First-principles data

TiNbSn<sub>2</sub>As<sub>2</sub> [#99] / SevenNet-0 (machine-learned potential) (remark: without LO-TO splitting) / highest optical phonon frequency at Γ: 257 cm^-1
CsAuCdTe<sub>2</sub> [#67] / PBEsol / E<sub>form</sub>: -0.5 eV/atom
CuAl [#99] / PBEsol / near-Fermi-level density of states (DOS, window half-width ≈ 0.2 eV): 0.307 states/eV per atom
HfWMo2Te8 [C2] / SCAN+rVV10 / E<sub>form</sub>: -0.2 eV/atom